In2 P1 Te1 (P4/mmm) by PET-OMAD-S (machine-learned potential) (remark: doubtful: the cell and its end members may not have kept one structure) -> energy of mixing from InTe and InP in the Fm-3m structure 104.7 meV/atom
In4 P3 Te1 (Pm-3m) by DFT-PBEsol (remark: doubtful: the cell and its end members may not have kept one structure) -> energy of mixing from InTe and InP in the Fm-3m structure 85.63 meV/atom
In4PTe3 (Pm-3m) by DFT-PBEsol (remark: doubtful: the cell and its end members may not have kept one structure) -> energy of mixing from InTe and InP in the Fm-3m structure 83.41 meV/atom